Calculated properties

According to LDA, a (1 0 0)-oriented Y2Pd2Au surface [P4/mbm] (film 3.7 angstroms in thickness) (remark: doubtful) has a DOS near E_F (about ±0.2 eV) of 1.015 states/eV per atom.
According to r²SCAN, a neutral Al-site vacancy (site 2 of 2) in LiHAlPO5 [P-1] (36 atoms per supercell, pure elements as reference) has a defect formation enthalpy ΔH_f of 14.14 eV.
According to r2SCAN+rVV10, a two-dimensional structure of copper dibromide [C2/m] (thickness of 2 layers) has a DOS near E_F (about ±0.2 eV) of 0.716 states/eV per atom.
At the HSE06 level, the (110) surface of Y2CoZn [Fm-3m] (7.2 Å film) (remark: doubtful: it includes the strain energy of another functional's geometry) shows a surface energy σ of 1.24 J/m².
According to r2SCAN-L, a neutral Tl interstitial in NaTlSbCl6 [P312] (27-atom cell) has a DOS near E_F (about ±0.4 eV) of 0.007 states/eV per atom.
According to HSE06+D3(BJ), a two-dimensional structure of AsP3 [Pm] (thickness of 3 layers) (remark: doubtful) has an IP of 5.33 eV.
According to GGA-PBEsol, Fe substituting for Co in VCoPtPd [I-4m2] (1 in 8) (remark: doubtful) has a DOS near E_F (about ±0.4 eV) of 1.024 states/eV per atom, a spin polarization near E_F of -40.07 %, a total spin magnetic moment of the cell of 5.322 μB and a maximum local spin moment of 2.507 μB.
At the PET-OMat-S (machine-learned potential) level, TlInSe [C2/m] shows a compression modulus of 21 GPa.
At the GGA-PBEsol level, TaIrZn2 [F-43m] (remark: doubtful: the cell is unstable against strain in DFT) shows an elastic constant C11 of 203.1 GPa, an elastic constant C12 of 211.3 GPa and an elastic constant C44 of 101.4 GPa.
At the HISS level, a (0 0 1)-oriented wolframite-type iron(III) vanadate surface [P2/c] (film 9.5 angstroms in thickness) (remark: not the ground state) shows a maximum local spin moment of 4.126 μB.
According to vdW-DF3-opt1, InPbTe [C2/m] has a DOS near E_F (about ±0.4 eV) of 0.242 states/eV per atom.
According to r2SCAN+SOC, a neutral Mo vacancy in V5Mo [P-3m1] (36-atom cell, V-rich) (remark: doubtful: it includes the strain energy of another functional's geometry) has a defect formation enthalpy ΔH_f of 3.11 eV.